DFT results

Crystal, Space group, Theory, Theoretical least direct gap [eV]
BeNa2SiO4, P21/c, HSE06 hybrid DFT, 6.66
InF, Pbcm, r²SCAN+rVV10, 1.11